Task: estimate the r2SCAN result for FeNiP in P4/nmm, #129.
Answer: μ_Fe 1.81 μB, μ_Ni -0.48 μB and μ_P -0.10 μB

Task: estimate the r2SCAN result for Ti2Mn2Sn in Cmmm, #65.
Answer: μ_Ti -0.97 μB and μ_Mn 3.21 μB

Q: What does r2SCAN+U give for MnTi3V2(PO4)6 in R3, #146?
A: The μ_Mn is -4.13 μB.

Task: estimate the r2SCAN+U result for Na2MnNpCl8 in P2/m, #10.
Answer: μ_Mn 4.41 μB and μ_Np 2.88 μB

Task: estimate the r2SCAN result for CoNi5 in Cmmm, #65.
Answer: μ_Co 2.00 μB

Task: estimate the r2SCAN result for YMo2Fe10 in Immm, #71.
Answer: μ_Y -0.32 μB and μ_Mo -0.42 μB

Q: What does r2SCAN give for Ca2Rh2O7 in Fd-3m, #227?
A: The μ_Rh is 0.84 μB.

Q: What does r2SCAN give for Ba2Sr6RhAu in Fm-3m, #225?
A: The μ_Ba is 0.10 μB and the μ_Rh is 0.09 μB.

Task: estimate the r2SCAN+U result for K3Ca2UO6 in C2/m, #12.
Answer: μ_U 0.91 μB

Task: estimate the r2SCAN result for NiPd4Cu5 in P4/mmm, #123.
Answer: μ_Ni 0.67 μB

Task: estimate the r2SCAN+U result for BaFePuO6 in P-31c, #163.
Answer: μ_Fe 3.96 μB, μ_Pu 1.21 μB and μ_O 0.05 μB

Task: estimate the r2SCAN result for Rb2Ni2US4 in C2/m, #12.
Answer: μ_Ni 0.86 μB and μ_U -1.90 μB

Task: estimate the r2SCAN+rVV10 result for RbYbInTe3 in Cmcm.
Answer: μ_Yb 0.14 μB

Q: What does r2SCAN give for TiVRu2 in P4/mmm?
A: The μ_V is 0.78 μB and the μ_Ru is -0.10 μB.

Task: estimate the r2SCAN result for Ti3Nb3Si2 in R32, #155.
Answer: μ_Ti 0.21 μB

Task: estimate the r2SCAN+U+rVV10 result for CsKTi2Br8 in P-1, #2.
Answer: μ_Ti 0.84 μB

Q: What does r2SCAN give for TiFeNi2 in P4/mmm, #123?
A: The μ_Ti is -0.62 μB, the μ_Fe is 2.37 μB and the μ_Ni is 0.26 μB.

Task: estimate the r2SCAN result for Nb2CrMn5B2 in P4/mbm, #127.
Answer: μ_Nb -0.45 μB, μ_Cr -2.28 μB and μ_B -0.16 μB

Q: What does r2SCAN+U give for Pu7AsBr12 in R-3?
A: The μ_As is -0.15 μB.

Q: What does r2SCAN+U give for KCoSbF6 in P3?
A: The μ_Co is 2.61 μB.

Q: What does r2SCAN give for Ca2Mg3Rh in R-3m, #166?
A: The μ_Ca is 0.08 μB and the μ_Rh is 0.56 μB.

Q: What does r2SCAN give for MgFe2 in P63/mmc, #194?
A: The μ_Mg is -0.16 μB.

Task: estimate the r2SCAN result for CrMn3 in P4/mmm, #123.
Answer: μ_Cr -3.17 μB

Task: estimate the r2SCAN result for TiNb5Co6 in Immm, #71.
Answer: μ_Ti -0.07 μB

Q: What does r2SCAN give for Ag2CoSn3Se8 in R-3m?
A: The μ_Co is 1.25 μB.

Q: What does r2SCAN give for Ca2PaPuN4 in P2/m?
A: The μ_Pa is 0.11 μB and the μ_Pu is 4.23 μB.

Q: What does r2SCAN+rVV10 give for K2TlNpBr6 in P21/c, #14?
A: The μ_Np is 3.76 μB.

Q: What does r2SCAN give for Ag2Cr2RhS6 in C2/m, #12?
A: The μ_Cr is 2.55 μB.

Q: What does r2SCAN give for Mo6Fe3RhN2 in P21, #4?
A: The μ_Rh is 0.19 μB.

Task: estimate the r2SCAN+U result for Sr3CaMn2FeO10 in I4mm, #107.
Answer: μ_Fe 3.44 μB

Task: estimate the r2SCAN result for Hf2Co2Pt in P4/mbm.
Answer: μ_Hf -0.12 μB and μ_Co 1.06 μB

Q: What does r2SCAN give for Ni3Pd in I4/mmm, #139?
A: The μ_Pd is 0.30 μB.